Simulation summary

Task: estimate the rev-vdW-DF2 result for Al(CH3)I* → Al(CH3)* + I* on Mo(110) (remark: this method missed its lab check; an adsorbate has partly split; a pose with a barely broken bond is lower; an earlier saddle may be higher; the top lies below the separated reactants or products).
Answer: reaction barrier measured from the adsorbed reactant -0.02 eV

Task: estimate the HSE06 result for an O vacancy (charge +1; the missing O was bonded to 3 Ga; nearest metals Ga at 1.6 Å, Ga at 2.0 Å, Ga at 2.1 Å, Zn at 3.1 Å and Ga at 3.1 Å) in amorphous ternary oxide containing gallium and zinc in a mole ratio of 5 to 1 (remark: not checked against measurements; a learned potential made the glass).
Answer: energy measured from the midpoint of the two neighbouring charge states' energies (never thermodynamically stable if positive) 1.47 eV

Q: What does LDA give for polar orthorhombic ZrO2 with Ti substituting for 3.12% of the cations (zero stress, single Zr31TiO64 SQS, homogeneous polarization switching via Pbcm, O ions crossing the cation planes) (remark: the same calculation in r2SCAN+rVV10 missed its lab check; real films switch at far lower fields)?
A: The forward intrinsic coercive field (maximum-slope estimate from the switching path) is 13.8 MV/cm and the E_c (intrinsic, max. path slope, backward) is 13.9 MV/cm.

Task: estimate the r2SCAN result for a Ga atom (bonded to 5 O; 3.70 Å from the defect) at an O vacancy (charge 0; the missing O was bonded to 2 In and 2 Ga; nearest metals Ga at 1.5 Å, In at 1.9 Å, In at 2.3 Å, Ga at 2.5 Å and Ga at 3.4 Å) in amorphous ternary oxide containing indium and gallium in a mole ratio of 1 to 2 (remark: not checked against measurements; a learned potential made the glass; with the core hole its sign may differ).
Answer: Ga 1s binding energy shift in the initial-state approximation, relative to the Ga mean in the pristine film -0.23 eV and Ga 1s binding energy shift without final-state effects, relative to the same atom in the absence of the defect 0.17 eV

Q: What does RPBE on r²SCAN geometries give for the W_i defect in NiSi (Pnma, no. 62) (remark: not checked against measurements; it pushes an atom of Ni off its site)?
A: The solution energy of W relative to bulk W is 2.36 eV.

Task: estimate the ωB97X-D3(BJ) result for gaseous PtS2⁺ (quartet, rearranged, cation of: platinum disulfide) (remark: a ground state's spin is unsure).
Answer: shortest d(Pt–S) 2.254 angstrom and angle S-Pt-S 54 degrees

Task: estimate the rev-vdW-DF2//r²SCAN+rVV10 result for adsorbed WF6 on hydroxylated bixbyite-type In2O3(111), 3.4 bridging OH/nm² (coverage 0.56 per nm², reacted: split into WF5 (on O) and F (on In), 1 W-F bond opened) (remark: not checked against measurements; other products may be lower).
Answer: adsorption energy of the reacted state relative to the gas-phase molecule (negative if exothermic) -2.03 eV

Q: What does HSE06 ΔSCF on r²SCAN+rVV10 geometries give for a Br atom (bonded to Si of the surface) of reacted HBr (split into Br (on Si) and H (on N)) on adsorbate-free β-Si3N4(0001) (surface coverage 0.67 nm⁻²) (remark: not checked against measurements; the surface is metastable, as it has a lower form; other products may be lower)?
A: The Br 3d5/2 core-level shift with respect to H-bound Br in gaseous HBr is -2.37 eV.

Q: What does r²SCAN+rVV10 give for a neutral P atom on Si's site in chlorine-covered silicon (001) 2×1 surface (2.36 nm² slab cell)?
A: The mean bond length ⟨d(P–host)⟩ for P at a site in the 6th atomic layer is 2.34 angstrom, the mean length of the P atom's bonds to the host (in the ninth atomic layer) is 2.34 Å and the mean length of the P atom's bonds to the host (in the top atomic layer, without that site's Cl) is 2.31 Å.

Task: estimate the ωB97M-V/SMD//B3LYP-D4 result for the aqueous cleavage of the Si-N bond of Si(NH2)2F-NH2 (a cluster model of silicon nitride) by water (3 further explicit waters, in pure water, associative path) (remark: this method missed its lab check).
Answer: E_el(product complex) − E_el(separated reactants) -135.9 kJ/mol

Task: estimate the scalar-relativistic r²SCAN result for a two-atom system of uncharged He and Lu in free space (lowest state found, E_int/V_nn, with V_nn the nuclear repulsion energy) (remark: not checked against measurements).
Answer: interatomic screening function at 0.35 Å separation 0.111, interatomic screening function at 0.4 Å separation 0.0896, interatomic screening function at 0.45 Å separation 0.0727, interatomic screening function at 0.5 Å separation 0.0593, interatomic screening function at 0.6 Å separation 0.0401 and interatomic screening function at 0.7 Å separation 0.0281

Task: estimate the HSE06 on r²SCAN geometries result for Fe_Ga substitutional defect at a 30° Shockley partial with Ga core in GaAs (F-43m, no. 216) (Burgers vector 1/6⟨112⟩, line along ⟨110⟩, glide plane (111), core structure: glide set, with its core atoms paired along the line, one defect per 16.0 Å of line) (remark: not checked against measurements).
Answer: thermodynamically stable defect charge state at the core, midgap Fermi level 1 e, most stable charge state in the bulk with the Fermi level at mid-gap -1 e and charge transition level ε(0/-1) in the bulk, relative to the VBM 0.36 eV

Q: What does G0W0 from r²SCAN + r²SCAN relaxation energies give for Ru on Ga's site in GaAl7N8 (Cm) (an ordered alloy) (remark: less sure for a partly filled d or f shell; the host's gap may be too narrow; not converged with the cell's size; not checked against measurements)?
A: The transition level ε(2+/+) measured from the VBM is 1.26 eV and the transition level ε(+/0) measured from the VBM is 3.11 eV.

Task: estimate the ωB97X-D3(BJ) result for gaseous SnClI3 (name: chlorotriiodotin).
Answer: E_ZPE 0.090 eV, smallest harmonic wavenumber 50 cm^-1 and highest harmonic frequency ω_max 395 cm^-1

Q: What does ωB97X-D3(BJ) give for the transition state for the gas-phase ligand-exchange reaction SiH2I2 + AlH3 → SiH3I + AlH2I (along the singlet reaction coordinate)?
A: The length of the Si-I bond being cleaved is 2.62 angstrom, the bond order (Mayer) of the Si–I bond undergoing cleavage is 0.78, the length of the Al-H bond being cleaved is 1.66 angstrom, the bond order (Mayer) of the Al–H bond undergoing cleavage is 0.47, the r_Si–H (forming bond) is 1.71 angstrom and the Mayer bond index for the forming Si-H bond is 0.43.

Q: What does r²SCAN+rVV10 give for WCl6 adsorbed on a bare NiAl(110) slab (coverage 1.08 per nm², reacted: split into WCl4 (on Al and Ni) and 2 × Cl (on Al and Ni), 2 W-Cl bonds opened) (remark: this method missed its lab check; other products may be lower)?
A: The adsorption energy of the reacted state relative to the gas-phase molecule (negative if exothermic) is -3.71 eV.

Task: estimate the HSE06 on r²SCAN geometries result for an O atom (neighbours Ga at 1.86 Å (which has 4 O), Ga at 1.86 Å (4 O), In at 2.11 Å (4 O); 3.76 Å from the defect) at an O vacancy holding one H (charge 0; as H on metal; the missing O was bonded to 3 In and 1 Zn; nearest metals In at 2.0 Å, In at 2.1 Å, Zn at 2.4 Å, Zn at 3.2 Å and Zn at 3.2 Å) in amorphous In-Ga-Zn-O (In:Ga:Zn = 2:1:3) (remark: not checked against measurements; a learned potential made the glass; it may ionize in a larger cell; this form is never the stable one in HSE06).
Answer: ¹⁷O isotropic hyperfine coupling constant -83.0 MHz, oxygen-17 principal hyperfine parameter A of smallest magnitude -73.0 MHz, ¹⁷O hyperfine coupling A_yy (intermediate-magnitude principal value) -73.0 MHz and principal ¹⁷O hyperfine coupling constant of largest magnitude -102 MHz

Task: estimate the r²SCAN+rVV10 result for a c-HfO2 (110) slab in vacuum (Fm-3m, 8 cation layers) (after adsorption of 3 H2O per 36 Å² on each of the two surfaces) (remark: not checked against measurements; the film left that phase as it relaxed, and what it became depends on the search; some molecules are loosely bound and turn easily; sensitive to the arrangement of H).
Answer: expansion (+) or contraction (−) of the 7–8 cation layer spacing relative to bulk (numbering starts at the face with the higher vacuum level) -8.4 %

Task: estimate the HISS result for an As dangling bond (backed by two Ga and one As) near the interface of Al2O3 on As-terminated GaAs(001) (1.2 Å into the GaAs from interface 1, the upper As-terminated (001) face of GaAs against Al2O3, total charge 0, reaction: As• + H2 → As-H + H) (remark: one path at one site in one model; the dangling bond's spin starts on another atom; the released atom ends up bonded, not free; not checked against measurements).
Answer: E_IS − E(DB⁰) − E(H2, gas) -0.26 eV, energy of the final state with respect to the neutral dangling bond plus free H2 -0.22 eV and E(separated products) − E(separated reactants) 1.57 eV

Q: What does r²SCAN+rVV10 give for the reaction CH4(g) + H* → CH3* + H2(g) (exchange with a surface group; the two bonds swap partners) at a surface Si atom at a step's edge on H-covered 4H-SiC(000-1) with bilayer steps (2.62 nm² cell)?
A: The R(C-Si) in the transition-state geometry, new bond is 2.26 angstrom, the transition-state interatomic distance of the H–H bond made in the reaction is 0.92 angstrom, the R(C-H) in the transition-state geometry, bond broken is 1.56 angstrom, the R(Si-H) in the transition-state geometry, bond broken is 1.78 angstrom and the lower bound on the imaginary vibrational wavenumber of the transition state is 1201 cm^-1.

Q: What does r²SCAN + a wind-force scattering model give for the hop of a single Hf impurity into an adjacent Ir vacancy in Ir (Fm-3m, no. 225) (migration path of 2.72 Å, initial-to-final site vector (0, 0.5, 0.5) in crystal coordinates) (remark: this method missed its lab check; its sign is often wrong in transition metals)?
A: The electromigration wind-force coefficient K, Z*_wind × ρ, with j parallel to the jump vector (negative = force in the direction of electron flow) is 80 μΩ·cm.

Task: estimate the B2GP-PLYP-D3(BJ)//ωB97X-D3(BJ) result for the gas-phase DEA reaction ZnHF + e⁻ → ZnH + F⁻ (remark: not checked against measurements).
Answer: minimum energy thermochemically required for the reaction at 0 K 2.11 eV

Task: estimate the r²SCAN+rVV10 result for the reaction O-H* + MoO2(acac)2 → O-MoO(OH)(acac)2* (MoO2(acac)2 = bis(acetylacetonato)dioxomolybdenum) on amorphous Ta2O5 film surface with an areal OH density of 4.7/nm² (lateral cell area: 1.27 nm²) (remark: one patch of a glass that a learned potential made; the slab has a lower form).
Answer: H–O separation at the saddle point for the bond that forms 1.19 angstrom, Mo–O separation at the saddle point for the bond that forms 2.15 angstrom, O–H separation at the saddle point for the bond that breaks 1.20 angstrom and lower bound on the magnitude of the imaginary vibrational frequency at the transition state 428 cm^-1

Task: estimate the HSE06 result for O-vacancy defect near the interface of an amorphous SiO2 film on amorphous InGaZnO4 (model #2) (1.2 Å into the amorphous InGaZnO4 from interface 1, total charge +2, reaction: H in the O vacancy + H on a nearby anion → the vacancy + H2) (remark: one path at one site in one model; the reactants have a lower arrangement; not checked against measurements).
Answer: forward activation energy 1.01 eV and reaction energy 0.85 eV